initially bare Cu(111), after adsorbing 13.7 F per nm², reaction HF(g) → F(surface) + 1/2 H2(g), 0.66 nm² cell; r²SCAN+rVV10 (remark: this method missed its lab check; a rebuilt layer, which a real surface needn't reach); average reaction energy from zero to this coverage: -0.16 eV
Si(110), with one H on each top Si atom, after replacing 2.4 H per nm² by F, reaction H(surface) + 1/2 F2(g) → F(surface) + 1/2 H2(g), 1.25 nm² cell; rev-vdW-DF2//r²SCAN+rVV10 (remark: r2SCAN+rVV10 missed its lab check on metals); average reaction energy from zero to this coverage: -3.70 eV
initially bare a-HfO2 after replacement of 7.5 O/nm² with F (2 F per O replaced), reaction O(surface) + F2(g) → 2 F(surface) + 1/2 O2(g), A = 1.20 nm² per surface cell; rev-vdW-DF2//r²SCAN+rVV10 (remark: not checked against measurements; a rebuilt layer, which a real surface needn't reach; one patch of a glass that a learned potential made; the slab may be too thin); average reaction energy from zero to this coverage: -4.69 eV
Al(110) slab, initially bare, with N surface coverage of 6.7 atoms per square nanometre, reaction NH3(g) → N(surface) + 3/2 H2(g), A = 0.90 nm² per surface cell; RPBE//r²SCAN+rVV10 (remark: r2SCAN+rVV10 missed its lab check; a rebuilt layer, which a real surface needn't reach); average reaction energy from zero to this coverage: -0.37 eV